Computed values

An O atom (neighbours Ga at 1.86 Å (which has 4 O), Ga at 1.87 Å (4 O), Zn at 2.01 Å (4 O); 2.56 Å from the defect) at interstitial H (charge 0; as H on metal; nearest metals Zn at 1.7 Å, Zn at 2.0 Å, Ga at 3.0 Å, Ga at 3.1 Å and Ga at 3.1 Å) in gallium zinc oxide (amorphous, 1 Ga per 1 Zn) was studied in r²SCAN (remark: a learned potential made the glass; this form is never the stable one in HSE06), where its ¹⁷O isotropic hyperfine coupling constant equals -53.0 MHz, its smallest-magnitude ¹⁷O A-tensor principal component equals -36.8 MHz, its intermediate-magnitude principal component of the oxygen-17 hyperfine interaction equals -36.9 MHz and its ¹⁷O hyperfine coupling Azz (largest-magnitude principal value) equals -85.2 MHz.

Within rev-vdW-DF2//r2SCAN+rVV10, the reaction Y(hfac)* + 2 F* → Y vacancy + YF2(hfac)(g) at a top Y atom (originally bonded to 8 F) on YF3(010) (1.66 nm² cell) (remark: not checked against measurements) is found to have a desorption energy (E_des) of the etch product of 4.95 eV.

Within optB88-vdW//rev-vdW-DF2, the reaction Ti(NH2)Cl3* → Ti(HCl)(NH)Cl2* on N/Ti-terminated TiN(100) (remark: the same calculation in rev-vdW-DF2 missed its lab check) is found to have an activation energy from the adsorbed reactant of 2.78 eV.

Within harmonic transition-state theory on RPBE//rev-vdW-DF2, SiCl₂CH₃(a) → CH₃(a) + SiCl₂(a) on the molybdenum (110) surface (remark: the barrier may be far too high, as the path may not begin at the reactant's lowest pose; further bonds break past the saddle) is found to have a decadic logarithm of the forward rate coefficient in s⁻¹ at 200 °C of -16.0, a decadic logarithm of the forward rate coefficient in s⁻¹ at 300 °C of -11.0, a decadic logarithm of the forward rate coefficient in s⁻¹ at 400 °C of -7.5 and a log10 of the reverse rate constant in s⁻¹ at 300 °C, per site at unit coverages of -8.7.

Within optB88-vdW//rev-vdW-DF2, CH₂C(CH₂)OH(a) → CH₂C(CH₂)O(a) + H(a) on the Cu(111) facet (remark: not checked against measurements) is found to have a reaction energy at infinite separation of the adsorbed species of 0.08 eV.

Within B2GP-PLYP-D3(BJ)//ωB97X-D3(BJ), the gas-phase dissociation Zr(OMe)4(CO) → Zr(OMe)3(CO) + OCH3 (remark: not checked against measurements) is found to have a bond cleavage energy at 0 K of 4.47 eV.

Within scalar-relativistic r2SCAN, an isolated pair of neutral Ne and Hf atoms (lowest electronic state found, the interaction energy over the bare nuclei's repulsion) (remark: not checked against measurements; lacks spin-orbit coupling, which matters here) is found to have a Coulomb screening function at an internuclear distance of 1.4 Å of 0.00176, a Coulomb screening function at an internuclear distance of 1.5 Å of 0.00122, a Coulomb screening function at an internuclear distance of 1.6 Å of 0.000856, a Coulomb screening function at an internuclear distance of 1.8 Å of 0.000421, a Coulomb screening function at an internuclear distance of 2 Å of 0.000221 and a Coulomb screening function at an internuclear distance of 2.2 Å of 0.000133.

a free-standing (100) film of 6 cation layers cut from rutile (P42/mnm) SnO2 (2×1 cell, with 1 × (O replaced by 2 F) on each face per 30 Å² cell) was studied in r2SCAN+rVV10 (remark: not checked against measurements), where its average bond length in cation layer 1 from the surface (averaged over both surfaces) equals 2.031 Å, its average bond length in cation layer 2 from the surface (averaged over both surfaces) equals 2.060 Å and its average bond length in cation layer 3 from the surface (averaged over both surfaces) equals 2.061 Å.

antiparallel bilayer HfSe₂ halfway between the AbC AcB and AbC BaC stackings (site letters run upward, cations lowercase and anions uppercase, doped between two symmetric gate electrodes, Fermi statistics at 300 K, nuclei fixed) was studied in rev-vdW-DF2 with spin-orbit coupling (remark: not checked against measurements), where its electronic free energy relative to AbC AcB stacking with 3×10¹³ electrons per cm² equals 12.90 meV per unit cell.

Within PBE0-D3(BJ), gaseous NbI3 is found to have a molecular dipole moment of 0.93 D, an energy of the highest occupied molecular orbital (HOMO) of -6.18 eV, a calculated ε_LUMO − ε_HOMO of 2.49 eV, a zero-point vibrational energy of 4.7 kJ mol⁻¹ and a S° at 298 K of 404 J/(mol K).

acid hydrolysis of the Si–N bond in the silicon nitride cluster model Si(NH₂)₃-NHSi(NH₂)₃ by H₃O⁺ in aqueous solution (associative pathway, 3 additional explicit waters, etchant concentration 1 mol/L) was studied in ωB97M-V/SMD//B3LYP-D4 (remark: this method missed its lab check), where its Eel(reactant complex) − Eel(separated reactants) equals -120.3 kJ mol⁻¹, its Eel(TS1, Si-O formation) − Eel(separated reactants) equals -102.3 kJ mol⁻¹, its ΔE_elec of the first intermediate (adduct) vs. separated reactants equals -123.2 kJ mol⁻¹, its electronic energy ΔE of the second TS (transfer of H) measured from the separated reactants equals -116.5 kJ mol⁻¹, its ΔEel(separated reactants → adduct IM2) equals -152.2 kJ mol⁻¹ and its electronic energy of TS3 (H transfer) relative to the separated reactants equals -124.2 kJ mol⁻¹.

the gas-phase reaction CF3CHCHC(CF3)O → CF3CHCHCO + CF3 was studied in r2SCAN+rVV10//PBE0-D3(BJ) (remark: not checked against measurements), where its reaction enthalpy ΔrH at T = 298 K equals 287.5 kJ mol⁻¹.

Within r²SCAN, polar orthorhombic (Pca21) Hf₀.₅Zr₀.₅O₂ with Ca on 3.12% of the cation sites and compensating vacancies on 1.56% of the O sites ((111) film, in-plane biaxial strain +3%, a single quasi-random Zr₁₆Hf₁₅CaO₆₃ configuration) (remark: not checked against measurements) is found to have an orientationally averaged static dielectric constant, clamped cell of 29.9, an out-of-plane static dielectric constant at fixed strain of 28.2, a mean optical dielectric constant of 4.78, a static dielectric constant along the long a axis at fixed strain of 22.2, a b-axis static k value at fixed strain of 31.9 and a static dielectric constant along the polar c axis at fixed strain of 35.7.

A C atom (in C4H12N, which has no bond to the surface; bonded to 2 H, N and C; one of 2 alike) of reacted HNEt2 (turned into C4H12N (with H from the slab, with no bond to the surface)) on a-SiO₂ (4.1 OH/nm²) (θ = 0.69 nm⁻²) was studied in r2SCAN+rVV10 (remark: one small patch, and a learned potential made the glass; the surface is metastable, as it has a lower form; other products may be lower), where its internuclear distance of the carbon-hydrogen bond equals 1.09 Å, its internuclear distance of the carbon-nitrogen bond equals 1.49 Å, its C-C bond distance equals 1.51 Å and its height relative to the topmost heavy atom of the surface before adsorption equals -0.6 Å.

Within B3LYP-D4/C-PCM, the second transition state in the aqueous oxidation of the Si-Si bond of SiHF2-SiH3 (a cluster model of silicon) by peracetic acid (3 further explicit waters, etchant at 1 mol/L, multistep oxidation; at this point: 2 Si-O bonds form, Si-Si breaks and O-O breaks) is found to have a Si(central)–Si(leaving) bond length of 2.444 Å, an absolute value of the imaginary frequency of 476 cm-1, a d(Si–O) of the forming bond of 2.849 Å and an angle θ between the incipient bond and the bond to the leaving group (LG) of 105 °.

Within HSE06, Ta-for-Hf substitution in a freestanding 1T-phase HfS₂ monolayer (remark: such values missed their lab check) is found to have a (0/+1) defect level above the top of the valence band of 1.49 eV, a donor ionization energy (0/+1) of 0.69 eV, an ε(+1/0) vs. vacuum of -5.57 eV, an acceptor ionization energy (-1/0) of 2.05 eV, a (-1/0) defect level below the bottom of the conduction band of 0.13 eV and an ε(0/-1) vs. vacuum of -5.01 eV.

B1 Ir3 Sc1 in No. 221 (geometry optimized at the r²SCAN level) was studied in LAK + Boltzmann transport with a constant relaxation time (remark: the same calculation in r2SCAN missed its lab check on Hall coefficients for a constant mean free path), where its ordinary Hall effect (OHE) coefficient at 295 K (weak field, negative for electrons) equals 0.050 ×10⁻¹⁰ m³/C.

gaseous Ti(O)H2 (name: dihydridooxotitanium) was studied in ωB97M-V//ωB97X-D3(BJ), where its Ti(3d) character of the attached electron's orbital at the anion's equilibrium geometry equals 77 %, its Ti(4s) character of the attached electron's orbital at the anion's equilibrium geometry equals 17 % and its root-mean-square orbital radius r_rms of the excess electron (relaxed anion) equals 1.4 Å.

Within ωB97M-V//ωB97X-D3(BJ), homolytic Sn–allyl bond cleavage in gas-phase Sn(allyl) (remark: not checked against measurements; an atom's spin-orbit lowering may be too small) is found to have a bond cleavage energy at 0 K of 2.00 eV.

C in No. 227 (fully relaxed (110)[001] shear deformation) was studied in HSE06 on r2SCAN geometries (remark: on a coarse k-mesh that may miss the band edges), where its Eg at the highest stress reached with r2SCAN equals 1.52 eV.

Within ωB97X-D3(BJ), gaseous RhCp(PH3) (name: (cyclopentadienyl)(phosphine)rhodium) (remark: a ground state's spin is unsure) is found to have a shortest center-to-ligand Rh-C distance of 2.252 Å, a longest centre–ligand distance r_max(Rh–C) of 2.317 Å, a R_Rh–P of 2.251 Å and a cyclopentadienyl–rhodium–phosphorus angle of 138 °.

Within r²SCAN, substitutional F on the O site in amorphous In-Ga-O (In:Ga = 1:1) (O site whose first shell was Ga (1.89, 1.92, 2.20 Å) and In (2.16 Å), electron chemical potential at the CBM, atomic chemical potentials set by ½F₂ and ½O₂) (remark: a learned potential made the glass; not checked against measurements; one site in one model) is found to have a charged-state formation energy (q = +1) of -1.09 eV.

I-substituted Al₃Ti(110) (Al-terminated, one Al → I, site depth 5.4 Å) was studied in BEEF-vdW on rescaled rev-vdW-DF2 geometries (remark: the same calculation in rev-vdW-DF2 missed its lab check on pure metals), where its substitution energy of I for Al (I referenced to gas-phase HI minus ½ H₂, Al to solid Al) equals 2.17 eV.

the fcc Rh(111) / L10 TiAl(101) junction (from bottom to top, interface supercell of 13:6 surface cells, strain no more than 1%, close-packed rows 16° off those of the crystal before) was studied in r2SCAN + Landauer transport (remark: this method missed its lab check on sharp joins of pure metals; an idealized interface; may not be converged; its magnetic state is unsure), where its resistance-area product equals 1.58 fΩ m², its 1 − T̄ for electrons incident from the lower Rh (T̄ = mean transmission probability) equals 83.4 %, its mean backscattering probability for electrons from the upper TiAl equals 32.5 % and its specific Landauer conductance (per unit area) equals 0.3657 ×10¹⁵ S/m².